DFT results

CoNiZnSi in F-43m by HSE12s -> density of states within about 0.2 eV of the Fermi level 0.212 states/eV per atom, spin polarisation near the Fermi level -4.76 %, largest spin moment on one atom 1.845 μB
Zr2GaSb3 in P-4m2 by HSE06 hybrid DFT -> density of states within about 0.2 eV of the Fermi level 0.279 states/eV per atom
IrAuCu2 in R3m, on the lattice of NiAuCu2 by DFT (PBEsol) -> density of states within about 0.2 eV of the Fermi level 0.596 states/eV per atom, mean Fermi velocity 4.374 10⁵ m/s
Heusler NbRu2Al, +0.8% [001] uniaxial strain by r2SCAN meta-GGA -> density of states within about 0.2 eV of the Fermi level 0.044 states/eV per atom, energy relative to the unstrained cell 1.033 meV/atom, uniaxial stress, positive in tension 2.833 GPa
CaScCu2Sn2 in P-3m1 by r²SCAN+SOC -> density of states within about 0.2 eV of the Fermi level 0.407 states/eV per atom
Sr2ZrAlO6 in #225 by DFT-LDA -> density of states within about 0.2 eV of the Fermi level 0.443 states/eV per atom
YCoAl5 in #123, at the lattice parameters of ScCoAl5 by HSE06 hybrid DFT -> density of states within about 0.2 eV of the Fermi level 0.215 states/eV per atom
Hf2ZrN in #65, -1.2% [010] uniaxial strain by rMS-RPBEl -> density of states within about 0.2 eV of the Fermi level 0.412 states/eV per atom, mean Fermi velocity 4.221 10⁵ m/s, energy relative to the unstrained cell 1.588 meV/atom, uniaxial stress, positive in tension -2.589 GPa
HfGa2Al3 in #115 by LDA (VWN) -> density of states within about 0.2 eV of the Fermi level 0.392 states/eV per atom
ZnGaAl in #216 by r2SCAN meta-GGA -> density of states within about 0.2 eV of the Fermi level 0.280 states/eV per atom, mean Fermi velocity 11.89 10⁵ m/s, Drude plasma energy (mean over directions) 7.846 eV, resistivity times mean free path, ρλ (mean over directions) 10.27 10⁻¹⁶ Ω m²
Nb3Sb in Pm-3n by r2SCAN meta-GGA -> density of states within about 0.2 eV of the Fermi level 0.543 states/eV per atom
YNi3Ga2 in #65 by HSE06 hybrid DFT -> density of states within about 0.2 eV of the Fermi level 0.558 states/eV per atom
YPd2Al3 in #191 by DFT-LDA -> density of states within about 0.2 eV of the Fermi level 0.415 states/eV per atom
Zr2MoPd in #225 by DFT (PBEsol) -> density of states within about 0.2 eV of the Fermi level 0.471 states/eV per atom, shear modulus (Hill average) 66.10 GPa, Young's modulus (Hill average) 175.0 GPa, elastic constant C11 260.1 GPa, elastic constant C12 117.7 GPa, elastic constant C44 62.91 GPa
Nb4Co3Ir in #139, [110] axis strained by -4.5%, remaining dimensions unchanged by DFT (PBEsol) -> density of states within about 0.2 eV of the Fermi level 0.895 states/eV per atom, energy relative to the unstrained cell 26.47 meV/atom, uniaxial stress, positive in tension -13.84 GPa
HfWCS in #187 by DFT (PBEsol) -> density of states within about 0.2 eV of the Fermi level 0.428 states/eV per atom, shear modulus (Hill average) 80.35 GPa, Young's modulus (Hill average) 213.9 GPa, elastic constant C11 325.0 GPa, elastic constant C12 121.5 GPa, elastic constant C13 167.8 GPa